DFT results

[GGA-PBEsol] K4Li3Be3(BF4)F12 (P-43n, #218): computed least direct gap = 6.95 eV
[GGA-PBEsol] SbBO3 (P2_1/c, #14): net magnetic moment = 0.00 μB/atom
[HSE06+D3] La3GeI5 (P21/m): computed band gap = 0.53 eV
[r²SCAN] Rb2CuF6 (I4/mmm, #139): volume = 16.7 Å³/atom
[r²SCAN] BiO(HCO2) (P2_1/m, #11): density = 6.17 g/cm³, energy above competing phases = 140 meV/atom, cohesive energy = 4.54 eV/atom
[HSE] KAuS (Cmcm, #63): computed least direct gap = 3.25 eV
[r2SCAN, from the Fermi surface] WAl4 (Cm, #8): mean plasma frequency = 2.24 eV
[HSE] Ba4BN3H2 (P-3m1, #164): volume = 22.5 Å³/atom
[r2SCAN+rVV10] Sr3P4 (Fdd2): net magnetic moment = 0.00 μB/atom
[r2SCAN+rVV10 with independent particles and HSE06's gap, at 589 nm] Zn2SbBF4 (P2_12_12_1, #19): birefringence at 589 nm, if that lies below the direct gap = 0.238, refractive index at 589 nm, if that lies below the direct gap = 2.16
[DD-RSH-CAM with spin-orbit coupling] Ca3In2N4 (Pnnm): computed excess of the least direct gap over the band gap by DD-RSH-CAM = 0.00 eV
[r²SCAN] lithium fluoride (P4/mmm, #123): net magnetic moment = 0.00 μB/atom